* clinopyroxene CaGe2O6Zn, point defect In_{Ge}, substitution level 1/8: DD-RSH-CAM calculated ε(lowest unoccupied) − ε(highest occupied) 3.760 eV, total spin magnetic moment of the cell 1 μB, maximum site-projected spin moment 0.839 μB
* aluminum antimonide (F-43m), point defect W_{Al}, substitution level 1/27: mTASK calculated ε(lowest unoccupied) − ε(highest occupied) 0.000 eV
* ScAu3O6 (P-1), Pb substituting for Au (site 2 of 3), 4.76% Pb: HISS calculated ε(lowest unoccupied) − ε(highest occupied) 1.584 eV, total spin magnetic moment of the cell 1 μB, maximum site-projected spin moment 0.160 μB
* AlAs2Ga4Sb3 (Cm): LDA calculated ε(lowest unoccupied) − ε(highest occupied) 0.127 eV
* MoS4Se2Te2W3 (P3m1): HSE06+D3(BJ) calculated ε(lowest unoccupied) − ε(highest occupied) 0.000 eV
* Cl2MgO8 (P21/c), point defect F_{O} (site 4 of 4), substitution level 1/32: DD-PBE0 calculated ε(lowest unoccupied) − ε(highest occupied) 5.327 eV, total spin magnetic moment of the cell 1 μB, maximum site-projected spin moment 0.211 μB
* indium vanadate-I, point defect Ge_{In} (site 2 of 2), substitution level 1/4: DD-r2SCANH calculated ε(lowest unoccupied) − ε(highest occupied) 2.420 eV, total spin magnetic moment of the cell 1 μB, maximum site-projected spin moment 0.210 μB
* Ge2Si (P21), neutral Li interstitial, 24-atom cell: optB88-vdW calculated ε(lowest unoccupied) − ε(highest occupied) 0.000 eV
* Ge3SnTe4 (R3m), point defect Bi_{Sn}, substitution level 1/4: GGA-PBEsol calculated ε(lowest unoccupied) − ε(highest occupied) 0.000 eV
* Cs2LiRhCl6 (P-3m1), S substituting for Cl, 1 in 18: GGA-PBEsol calculated ε(lowest unoccupied) − ε(highest occupied) 0.145 eV
* CsTlIn2I4 (P2/m), neutral In vacancy (site 1 of 2), 32-atom cell: r2SCAN0 calculated ε(lowest unoccupied) − ε(highest occupied) 0.000 eV, maximum site-projected spin moment 0.092 μB
* wurtzite-stannite Cu2MgS4Si, point defect Sb_{Si}, substitution level 1/4: DD-RSH-CAM calculated ε(lowest unoccupied) − ε(highest occupied) 1.221 eV, total spin magnetic moment of the cell 1 μB, maximum site-projected spin moment 0.201 μB
* tantalum diarsenide (C2/m): HISS calculated ε(lowest unoccupied) − ε(highest occupied) 0.000 eV
* CoK5O2Po (P4/mmm): HSE06 calculated ε(lowest unoccupied) − ε(highest occupied) 1.972 eV, maximum site-projected spin moment 1.912 μB
* As2SSe2 (R-3m), neutral point defect As_{S}, calculated in a cell of 35 atoms: HSE06+D3(BJ) calculated ε(lowest unoccupied) − ε(highest occupied) 0.000 eV
* niobia (C2/m), point defect Pt_{Nb}, substitution level 1/8: GGA-PBEsol calculated ε(lowest unoccupied) − ε(highest occupied) 0.466 eV